Simulation summary

Calculations on an O atom (neighbours In at 2.04 Å (which has 5 O), In at 2.07 Å (5 O), In at 2.10 Å (5 O); 2.58 Å from the defect) at an O vacancy (charge +2; the missing O was bonded to 3 In and 1 Ga; nearest metals In at 2.4 Å, In at 2.5 Å, Ga at 2.7 Å, In at 2.7 Å and Ga at 3.2 Å) in amorphous In-Ga oxide (In:Ga = 1:1) with r2SCAN with half a core hole (remark: such values missed their lab check; a learned potential made the glass; the structure isn't a minimum in HSE06) yield a shift in the O K-edge absorption threshold with respect to the same atom without the defect of -0.47 eV and an O K-edge XAS centroid shift vs. the same atom in the defect-free structure of -0.24 eV.
Calculations on a B(Ga)-As(N) pair in hexagonal gallium mononitride (charge +1, spin 1/2, about Cs symmetry, nucleus: As with 1 B at 2.22 Å and 3 Ga at 2.30 to 2.31 Å, part of the defect and with the most spin) with DD-PBE0 on HSE06 geometries yield a quadrupole coupling constant e²qQ/h of ⁷⁵As of 232 MHz and a net unpaired spin inside the atomic Voronoi polyhedron of 0.360 electrons.
Calculations on W on Hf's site next to a vacancy of Hf in monoclinic HfO2 [P21/c] (charge -1, spin 1/2, about C1 symmetry, nucleus: O with 2 Hf at 2.11 to 2.22 Å, with the most spin) with HSE06 hybrid DFT (remark: this charge is never the stable one) yield a ¹⁷O A_iso of -43.1 MHz, a ¹⁷O dipolar hyperfine coupling T (A∥ = a_iso + 2T) of -130 MHz, an electric quadrupole interaction constant eQV_zz/h of O-17 of -15.3 MHz, an asymmetry of the EFG tensor of 0.11, a net unpaired spin inside the atomic Voronoi polyhedron of 0.897 electrons and a s-projected spin magnetization within the atom's PAW sphere of 0.012 electrons.
Calculations on Ru substituting for W at the tetragonal WSi2(110)/Ti-terminated TiN(111) coincidence interface (A = 0.71 nm² per solute, coincidence lattice of 4:9 surface meshes, azimuthal rotation 0.2°, TiN strained by 1.2% and 0.4%) with RPBE (remark: the same calculation in r2SCAN missed its lab check; an idealized interface, with no sites tried inside the TiN; the conductor would break within itself first) yield a free-surface minus interface segregation energy per solute atom (Rice-Wang, negative = embrittling), with the solute on the TiN fracture surface of 1.92 eV.
With HSE06 hybrid DFT, we obtain for a H(i)-La(Al) pair in sapphire (aluminum(III) oxide) (charge 0, spin 1/2, about C1 symmetry, nucleus: O with 3 Al at 1.86 to 1.92 Å, 1 H at 2.01 Å and 1 La at 2.49 Å, 2.01 Å from the atom with the most spin) (remark: this charge is never the stable one) a p contribution to the site's PAW-sphere spin magnetisation of 0.062 electrons.
With HISS, we obtain for an oxygen vacancy (V_O) in the vicinity of the β-Ga2O3(-201)/amorphous Al2O3 interface (site in the amorphous Al2O3 film, 3.1 Å off interface 1, CN = 3 (Al)) (remark: one site in one model; one charge is only metastable; a lower structure may be missing; the same calculation in HSE06 missed its lab check) a (+2/+1) charge-state transition level above the valence-band edge of β-Ga2O3 of 6.03 eV and a (+2/0) charge-state transition level above the valence-band edge of β-Ga2O3 of 5.60 eV.
Calculations on a C atom (in CO; bonded to O, and to Cu of the surface) of the adsorbed product of the step CoCp(CO)2 → Co(C5H5)(CO)* + CO* on bare Cu(110) (coverage 0.93 per nm²) with PBEsol ΔSCF on r2SCAN+rVV10 geometries (remark: its lab check passed, but had no case like this; the product may have lower forms) yield a C 1s core-level binding energy (CLBE, Fermi-level reference, aligned to one measured peak) of 286.18 eV.
With r2SCAN meta-GGA, we obtain for an O atom (bonded to 2 In and 2 Ga; 3.97 Å from the defect) at interstitial H (charge -1; as a hydroxyl; nearest metals In at 2.4 Å, In at 2.5 Å, In at 2.5 Å, In at 2.9 Å and Ga at 3.2 Å) in amorphous oxide of In and Ga in the atomic ratio 2:1 (remark: not checked against measurements; a learned potential made the glass; it may ionize in a larger cell; metals trap two of the electrons, and in HSE06 such forms are almost never as stable as charge +1; includes a lasting rearrangement of the glass; without the cell's charged background, about 0.2 eV higher per unit of positive charge; with the core hole its sign may differ) an O 1s BE shift (initial state only) vs. mean O BE of the defect-free film of 0.70 eV and an O 1s binding energy shift in the initial-state approximation, relative to the same atom without the defect of 0.33 eV.